## TMS-functionalized α-cristobalite SiO$_2$(101) with 2.4 O-TMS and 2.4 OH per nm², O atom (in C5H2F6O2; bonded to C, and to Si of the surface; accepting an H bond from O) of reacted hexafluoroacetylacetone (enol) (turned into C6H5F6O2 (with CH3 from the slab, on Si)), coverage = 0.61/nm2
r2SCAN on r2SCAN+rVV10 geometries results
remark: one of several forms of this termination; other products may be lower
Bader atomic charge q(O) in the electronic ground state: -1.39 e
Bader atomic charge q(O) in the core-hole final state, hole charge counted: -0.80 e
adsorbate Bader electron gain in the core-hole state (overstates charge transfer): 0.33